{"compound": "Ca4AuInN2", "space_group": "Amm2", "method": "r2SCAN", "average volume of calcium atoms by Bader partitioning [Å³]": 14.3, "average volume of gold atoms by Bader partitioning [Å³]": 35.2, "average volume of indium atoms by Bader partitioning [Å³]": 33.3, "average volume of nitrogen atoms by Bader partitioning [Å³]": 20.9}
{"compound": "Fe5Co3", "space_group": "P4/mmm", "method": "r2SCAN", "reflectance dip wavelength [nm]": 520, "dip reflectivity R_dip [%]": 52}
{"compound": "NaRaBS3", "space_group": "C2/m", "method": "r2SCAN", "electron effective mass along c [m0]": 0.98, "electron effective mass along the b axis [m0]": 1.1, "effective electron mass along a* [m0]": 4.1}
{"compound": "Co2Ir3", "space_group": "R-3m", "method": "r2SCAN", "shear modulus of elasticity [GPa]": 175, "elastic modulus (E) [GPa]": 440, "lateral contraction ratio ν": 0.25, "theoretical density [g/cm3]": 17.6, "B [GPa]": 299, "Ranganathan–Ostoja-Starzewski anisotropy index": 0.53}
{"compound": "KCaCd2F8", "space_group": "Pmmm", "method": "r²SCAN shifted to the HSE06 gap", "zero-frequency electronic refractive index": 1.52, "high-frequency dielectric constant": 2.31, "real refractive index (589 nm)": 1.54, "zero-frequency electronic birefringence Δn(0)": 0.111, "birefringence at a wavelength of 589 nm": 0.124, "photon energy at which the direct absorption coefficient reaches 1 μm⁻¹ [eV]": 2.87}
{"compound": "NaTl5Br6", "space_group": "C2/m", "method": "HSE06", "theoretical lowest direct bandgap [eV]": 3.10, "theoretical Eg (with SOC) [eV]": 2.81, "theoretical direct band gap with SOC [eV]": 2.86}
{"compound": "LaBiSe", "space_group": "P4/nmm", "method": "r²SCAN+rVV10", "average volume of lanthanum atoms by Bader partitioning [Å³]": 22.6, "average volume of bismuth atoms by Bader partitioning [Å³]": 32.4, "average volume of selenium atoms by Bader partitioning [Å³]": 32.9}
{"compound": "BaRuIrO6", "space_group": "P312", "system": "99Ru Mössbauer effect", "method": "r2SCAN", "chemical isomer shift of Ru relative to ruthenium metal [mm/s]": 0.05, "Ru quadrupole coupling constant [mm/s]": 0.32, "electric field gradient (EFG) Vzz at ruthenium nuclei [×10²¹ V/m²]": 4.19, "electric field gradient asymmetry η at the ruthenium nucleus": 0.00}
{"compound": "AlAs3O9", "space_group": "Cc", "method": "r2SCAN", "theoretical direct-gap volume deformation potential aV [eV]": -1.57, "B [GPa]": 58.7}
{"compound": "C6H14O9", "space_group": "C2/c", "method": "r²SCAN+rVV10", "average volume of carbon atoms by Bader partitioning [Å³]": 7.0, "average volume of hydrogen atoms by Bader partitioning [Å³]": 4.1, "average volume of oxygen atoms by Bader partitioning [Å³]": 13.8}
{"compound": "Y5Si3N9", "space_group": "Cmce", "method": "r²SCAN shifted to the HSE06 gap", "zero-frequency electronic refractive index": 2.42, "high-frequency dielectric constant": 5.83, "real refractive index (589 nm)": 2.52, "zero-frequency electronic birefringence Δn(0)": 0.065, "birefringence at a wavelength of 589 nm": 0.079, "Vd": 18}
{"compound": "Rb2OsBr4F2", "space_group": "C2/m", "method": "r²SCAN+rVV10", "energy separation to the next valence band of the same spin [eV]": 0.45}
{"compound": "Cd2OSe", "space_group": "Pnma", "method": "r2SCAN", "shortest Cd–O distance [Å]": 2.15, "shortest Cd–Se distance [Å]": 2.66}
{"compound": "ZnV2S4", "space_group": "Ima2", "method": "r2SCAN", "shortest Zn–S distance [Å]": 2.28, "shortest V–S distance [Å]": 2.35}
{"compound": "Nb4OTe9I4", "space_group": "C2/c", "method": "r²SCAN+rVV10", "theoretical lowest direct bandgap [eV]": 0.47, "theoretical Eg (with SOC) [eV]": 0.40}
{"compound": "MgMn2Sb4O12", "space_group": "P1", "method": "r²SCAN+U", "hole effective mass along a direction 22° from [110] [m0]": 5.9, "hole effective mass along a direction 21° from [1−1−1] [m0]": 6.6, "hole effective mass along a direction 8° from [1−11] [m0]": 26}